Computed values

We ran PBEsol ΔSCF on r2SCAN+rVV10 geometries on a Si atom (in F3Si; bonded to 3 F, and to N of the surface) of reacted SiF4 (split into F3Si (on N and Si) and F (on Si)) on clean β-Si3N4(0001) surface (surface concentration Γ = 0.67 nm⁻²) (remark: not checked against measurements; the surface is metastable, as it has a lower form; other products may be lower) and found that its Si 2p3/2 BE shift from Si with 4 bonded F neighbors in SiF4 vapor is -1.51 eV. We ran RPBE ΔSCF on r2SCAN+rVV10 geometries on a Si atom (in C6H14NSi; bonded to N, and to 3 Pt of the surface) of reacted SiH3(NiPr2) (split into C6H14NSi (on Pt) and 3 × H (on Pt)) on pristine Pt(111) (surface concentration Γ = 0.94 nm⁻²) (remark: not checked against measurements; other products may be lower) and found that its Si 2p3/2 CLS (reference: Si bonded to 3 H and N in SiH3(NiPr2) gas, WF of the adsorbate-free surface added) is -1.05 eV. We ran r2SCAN ΔSCF on r2SCAN+rVV10 geometries on a Si atom (in Cl5Si2; bonded to 3 Cl and Si) of the adsorbed product of the step O-H* + Si2Cl6 → O-Si(SiCl3)Cl2* + HCl (SiCl3 = trichlorosilyl) on Si0.5Ge0.5(100), with OH on each dimer's Si and H on its Ge, on alternate sides of the row (coverage 0.82 per nm²) (remark: not checked against measurements; one random arrangement of the alloy; the product may have lower forms) and found that its Si 2p3/2 binding energy minus that of Si bonded to 3 Cl and Si in gaseous Si2Cl6 is -1.43 eV, its initial-state contribution to the Si 2p3/2 core-level shift relative to Si bonded to 3 Cl and Si in gas-phase Si2Cl6 is -0.38 eV and its final-state contribution to the Si 2p3/2 core-level shift relative to Si bonded to 3 Cl and Si in gas-phase Si2Cl6 is -1.05 eV. When a Si atom (bonded to Cl and Si, and to Al of the surface) of intact adsorbed Si2Cl6 on pristine Al(111) (surface concentration Γ = 0.91 nm⁻²) is calculated with RPBE ΔSCF on r2SCAN+rVV10 geometries (remark: not checked against measurements; partly dissociated, with a bond stretched by over 18%; at best metastable, as a reacted form is lower), the Si 2p3/2 binding energy shift with respect to Si bound to 3 Cl and another Si in gaseous Si2Cl6 (adsorbate-free surface's work function added) is -3.96 eV. We ran RPBE ΔSCF on r2SCAN+rVV10 geometries on a Si atom (bonded to 2 H and 2 N, and to 2 Cu of the surface) of intact adsorbed SiH2(NEt2)2 on pristine Cu(111) (surface concentration Γ = 0.67 nm⁻²) (remark: not checked against measurements) and found that its core-level Si 2p3/2 binding-energy shift (relative to Si bonded to 2 H and 2 N in gaseous SiH2(NEt2)2, after adding the adsorbate-free surface's work function) is -0.68 eV. When a Si atom (in Cl3Si; bonded to 3 Cl, and to Ga of the surface) of the adsorbed product of the step Si2Cl6 → SiCl3* + SiCl3* (SiCl3 = trichlorosilyl) on pristine GaAs(110) (surface concentration Γ = 0.74 nm⁻²) is calculated with r2SCAN ΔSCF on r2SCAN+rVV10 geometries (remark: not checked against measurements; the product may have lower forms), the Si 2p3/2 binding energy minus that of Si bonded to 3 Cl and Si in gaseous Si2Cl6 is -2.24 eV, the initial-state contribution to the Si 2p3/2 core-level shift relative to Si bonded to 3 Cl and Si in gas-phase Si2Cl6 is -0.47 eV and the final-state contribution to the Si 2p3/2 core-level shift relative to Si bonded to 3 Cl and Si in gas-phase Si2Cl6 is -1.77 eV. When a Si atom (in Cl3Si; bonded to 3 Cl, and to Ti of the surface) of the adsorbed product of the step Si2Cl6 → SiCl3* + SiCl3* (SiCl3 = trichlorosilyl) on bare rutile TiO2(110) (coverage 0.87 per nm²) is calculated with PBEsol ΔSCF on r2SCAN+rVV10 geometries (remark: not checked against measurements; the product may have lower forms), the Si 2p3/2 binding energy minus that of Si bonded to 3 Cl and Si in gaseous Si2Cl6 is -2.16 eV. We ran PBEsol ΔSCF on r2SCAN+rVV10 geometries on a Si atom (in C4H12NSi; bonded to 2 H and N, and to O of the surface) of the adsorbed product of the step O-H* + SiH2(NEt2)2 → O-SiH2(NEt2)* + HNEt2 on Ge(100)-(2×1), with one OH and one H on each dimer, and every OH on the same side of the row (coverage 0.78 per nm²) (remark: not checked against measurements; the product may have lower forms) and found that its Si 2p3/2 BE shift relative to Si with 2 H and 2 N neighbors in free SiH2(NEt2)2 molecules is -0.30 eV. When a Si atom (in a molecule with no bond to the surface; bonded to 2 O and 2 C) of intact adsorbed SiMe2(OMe)2 on SiO2(101) (α-cristobalite, single SiOH: 4.9 nm⁻²) (surface concentration Γ = 0.61 nm⁻²) is calculated with HSE06 ΔSCF on r2SCAN+rVV10 geometries (remark: not checked against measurements), the core-level Si 2p3/2 binding-energy shift (relative to Si bonded to 2 O and 2 C in gaseous SiMe2(OMe)2) is 0.57 eV. We ran PBEsol ΔSCF on r2SCAN+rVV10 geometries on a Si atom (bonded to 2 H and 2 Cl, and to 2 O of the surface) of intact adsorbed SiH2Cl2 on hydroxylated monoclinic ZrO2(-111), with 4.5 bridging OH per nm² (coverage 0.75 per nm²) (remark: not checked against measurements; at best metastable, as a reacted form is lower; a bond of the surface opens) and found that its Si 2p3/2 CLS (reference: Si bonded to 2 H and 2 Cl in SiH2Cl2 gas) is -2.63 eV. When a Si atom (in SiH2; bonded to 2 H, and to N of the surface) of reacted SiH3Cl (split into SiH2 (on N and Ta), H (on Ta) and Cl (on Ta)) on distorted, bare (100) slab of cubic TaN (surface concentration Γ = 0.65 nm⁻²) is calculated with RPBE ΔSCF on r2SCAN+rVV10 geometries (remark: not checked against measurements; the thin slab distorts; the surface is metastable, as it has a lower form; the slab is probably too thin, so it may be 0.4 eV off; other products may be lower), the Si 2p3/2 CLS (reference: Si bonded to 3 H and Cl in SiH3Cl gas, WF of the adsorbate-free surface added) is -4.25 eV. We ran PBEsol ΔSCF on r2SCAN+rVV10 geometries on a Si atom (in Cl5Si2; bonded to 2 Cl and Si, and to P of the surface) of reacted Si2Cl6 (split into Cl5Si2 (on P) and Cl (on In)) on pristine InP(110) (surface concentration Γ = 0.68 nm⁻²) (remark: not checked against measurements; other products may be lower) and found that its Si 2p3/2 binding energy minus that of Si bonded to 3 Cl and Si in gaseous Si2Cl6 is -2.14 eV.